First-principles data

According to ωB97M(2) with measured sublimation enthalpies, the reaction 1/2 [RhCl(PF3)2]2(g) + 1/3 AlH3(N(CH3)3)(g) → Rh(s) + 1/3 AlCl3(g) + 1/3 N(CH3)3(g) + 2 PF3(g) + 1/2 H2(g) (remark: the same calculation in ωB97M-V missed its lab check) has a ΔH_rxn(298 K) of 0.20 eV.